First-principles data

1. Sc4InAl2GaN8 in P2/m, +1% uniaxial strain along [010]: PET-MAD-S 1.6+D3(BJ) (machine-learned potential) strain-induced change in total energy 1.208 meV atom⁻¹, σ (uniaxial, tension positive) 3.839 GPa